Within r2SCAN+rVV10, a surface Mo atom (bonded to 10 Mo, and to Cl and W of the adsorbate; 0.1 Å above the adsorbate-free surface's top heavy atom) beside intact adsorbed WOCl4 on pristine molybdenum (110) substrate (coverage 0.89 per nm²) (remark: partly dissociated, with a bond stretched by over 18%; at best metastable, as a reacted form is lower) is found to have a min. Mo-Mo bond distance of 2.67 angstrom, a largest bond length d(Mo–Mo) of 3.18 angstrom, a bond length between surface Mo and adsorbate Cl of 2.60 angstrom and a bond length between surface Mo and adsorbate W of 2.93 angstrom.